DFT results

Task: estimate the r2SCAN+U result for YFeW₂O₈ in P-1.
Answer: Fe-site μ_spin magnitude (incl. SOC) 3.34 μ_B

Task: estimate the r2SCAN+U+rVV10 shifted to the HSE06 gap result for MnAl2I6Br2 in C2/m.
Answer: principal refractive index at 589 nm (axis inclined 19° to c) 2.00, real part of the refractive index for E ∥ b at 589 nm 2.03 and n (λ = 589 nm, E at 13° to a) 2.07

Q: What does r2SCAN give for LaYRh2B2N2 in P4mm?
A: The average QTAIM charge of La is 1.77 e, the average QTAIM charge of Y is 1.94 e, the average QTAIM charge of Rh is -0.56 e, the average QTAIM charge of B is 0.76 e and the average QTAIM charge of N is -2.05 e.

Q: What does r2SCAN+rVV10 give for Li₂SrCaI₆ in R3?
A: The calculated minimum direct energy gap is 4.71 eV and the calculated energy gap including spin-orbit interaction is 4.22 eV.

Task: estimate the r2SCAN result for SrMgRu₂Ge₂ in P4mm.
Answer: average volume of strontium atoms by Bader partitioning 19.7 Å3, average volume of magnesium atoms by Bader partitioning 9.3 Å3, average volume of ruthenium atoms by Bader partitioning 20.7 Å3 and average volume of germanium atoms by Bader partitioning 25.9 Å3

Q: What does r2SCAN+U give for rhombohedral BiFeO₃?
A: The electric field gradient (EFG) Vzz at oxygen nuclei is -3.49 ×10²¹ V/m², the EFG asymmetry parameter η at the O site is 0.23, the O quadrupolar coupling magnitude is 2.16 MHz and the highest O NQR frequency is 0.641 MHz.

Q: What does r2SCAN give for K₅NpO₆ in C2/m?
A: The ΔE_hull is 0.0 meV/atom, the energy of cohesion is 4.36 eV per atom, the D_calc is 4.08 g/cm^3 and the ΔHf (incl. SOC) is -2.257 eV per atom.

Q: What does r2SCAN give for MgRh₆Bi₄ in P-6m2?
A: The number of 4d electrons per rhodium atom in filled states is 8.5, the centre of gravity of the occupied Rh 4d states with respect to the Fermi energy is -2.24 eV, the number of 6s electrons per bismuth atom in filled states is 1.7, the centre of gravity of the occupied Bi 6s states with respect to the Fermi energy is -11.87 eV, the number of 6p electrons per bismuth atom in filled states is 3.2 and the centre of gravity of the occupied Bi 6p states with respect to the Fermi energy is -4.12 eV.

Task: estimate the r2SCAN result for ScZr₃Sn₂C₂ in P3m1.
Answer: interband part of Im ε(ω) at a photon energy of 3 eV 12 and interband part of Im ε(ω) at a photon energy of 5 eV 10

Q: What does r2SCAN give for MgPd₃B in C2?
A: The absorption cross section per unit volume of a small sphere in water from 400 to 700 nm is 19 μm²/μm³ and the absorption cross section per unit volume of a small sphere in water from 700 to 1350 nm is 5.2 μm²/μm³.

Q: What does r2SCAN+U give for AgNiCo₂F₈ in Cmmm?
A: The distance between the nearest cobalt and fluorine atoms is 1.98 angstrom, the distance between the nearest nickel and fluorine atoms is 2.01 angstrom and the distance between the nearest silver and fluorine atoms is 2.10 angstrom.

Q: What does HSE06 give for C₁₈H₄₈GeSi₄ in R3?
A: The calculated minimum direct energy gap is 5.93 eV and the calculated energy gap including spin-orbit interaction is 5.81 eV.

Q: What does r2SCAN+U+rVV10 give for FeH2Br5 in P21/m?
A: The average QTAIM charge of Fe is 1.40 e, the average QTAIM charge of H is 0.17 e and the average QTAIM charge of Br is -0.35 e.

Q: What does r2SCAN+rVV10 give for Sc4BiSb2Te in P2/m?
A: The interband part of Im ε(ω) at a photon energy of 0.5 eV is 6.7, the interband part of Im ε(ω) at a photon energy of 0.75 eV is 8.2, the interband part of Im ε(ω) at a photon energy of 1 eV is 9.6, the interband part of Im ε(ω) at a photon energy of 1.25 eV is 11, the interband part of Im ε(ω) at a photon energy of 1.5 eV is 11 and the interband part of Im ε(ω) at a photon energy of 2 eV is 12.

Task: estimate the r2SCAN result for Nb₃AsN in Cmcm.
Answer: L* 79, CIE 1976 a* coordinate 0.00, CIELAB b* 0.00 and CIELAB chroma 0.00

Q: What does r2SCAN give for La₃ScAu₂ in Ibam?
A: The Re εr at 633 nm wavelength is -5.6 and the imaginary part of the dielectric function at 633 nm is 22.

Q: What does r2SCAN give for NaLi2TcO4 in I-42m?
A: The calculated band gap Eg is 1.65 eV.

Task: estimate the r2SCAN+rVV10 shifted to the HSE06 gap result for AgPb2PaS5 in Cmc21.
Answer: long-wavelength refractive index 2.85, high-frequency dielectric constant 8.11, refractive index at 589 nm 3.17, zero-frequency electronic birefringence Δn(0) 0.217, Δn at 589 nm 0.283 and E_onset (direct absorption, α = 1/μm) 2.33 eV

Task: estimate the r2SCAN result for YNiSn in Pnma.
Answer: electric field gradient (EFG) Vzz at tin nuclei 10.1 ×10²¹ V/m² and EFG asymmetry parameter η at the Sn site 0.12

Q: What does r2SCAN give for Sr₂SnGe in P2₁/m?
A: The resistivity × MFP, worst axis is 79.4 ×10⁻¹⁶ Ω m².

Task: estimate the r2SCAN result for YRh₆Zn₅ in Immm.
Answer: average volume per atom 14.3 Å³ per atom

Task: estimate the r2SCAN result for YBi₃Ru₄O₁₄ in R-3m.
Answer: PDOS(EF) of yttrium 4d orbitals per eV per atom of Y 0.024, PDOS(EF) of bismuth 6s orbitals per eV per atom of Bi 0.029, PDOS(EF) of bismuth 6p orbitals per eV per atom of Bi 0.062, PDOS(EF) of ruthenium 4d orbitals per eV per atom of Ru 0.96 and PDOS(EF) of oxygen 2p orbitals per eV per atom of O 0.10

Q: What does r2SCAN+U give for AcMn3Cr4O12 in Im-3?
A: The electron band mass is 16.00 m_e.

Task: estimate the r2SCAN result for Fe₆CoAl in P4/mmm.
Answer: electric field gradient (EFG) Vzz at cobalt nuclei -1.22 ×10²¹ V/m², EFG asymmetry parameter η at the Co site 0.00, Co quadrupolar coupling magnitude 12.4 MHz, highest Co NQR frequency 2.66 MHz, electric field gradient (EFG) Vzz at aluminum nuclei 0.05 ×10²¹ V/m² and EFG asymmetry parameter η at the Al site 0.00